Simulation summary

## Tb2Rh2CuBe in C2/m
DFT-r2SCAN results
atomic volume: 16.4 Å³ per atom